DFT results

- an isolated pair of neutral N and Ag atoms, lowest electronic state found, relative to the separate atoms: scalar-relativistic CCSD(T) (remark: not checked against measurements) interaction energy (1.6 Å apart) 1.078 eV, interaction energy (1.8 Å apart) -0.502 eV, interaction energy (2 Å apart) -0.884 eV
- isolated neutral B–P atom pair, state: lowest found, energy reference: free atoms: scalar-relativistic ωB97M-V (remark: not checked against measurements) interaction energy (0.3 Å apart) 837.0 eV, interaction energy (0.35 Å apart) 586.7 eV, interaction energy (0.4 Å apart) 418.6 eV, interaction energy (0.45 Å apart) 304.3 eV, interaction energy (0.5 Å apart) 225.5 eV, interaction energy (0.6 Å apart) 131.3 eV
- isolated neutral Fe–Cu atom pair, state: lowest found, energy reference: free atoms: scalar-relativistic ωB97M-V (remark: not checked against measurements) interaction energy (2 Å apart) -0.543 eV
- an isolated pair of neutral Mg and Sc atoms, lowest electronic state found, relative to the separate atoms: scalar-relativistic PBE0 (remark: not checked against measurements) interaction energy (0.15 Å apart) 9020.8 eV, interaction energy (0.2 Å apart) 5179.2 eV, interaction energy (0.25 Å apart) 3247.4 eV, interaction energy (0.3 Å apart) 2198.3 eV, interaction energy (0.35 Å apart) 1577.8 eV, interaction energy (0.4 Å apart) 1132.6 eV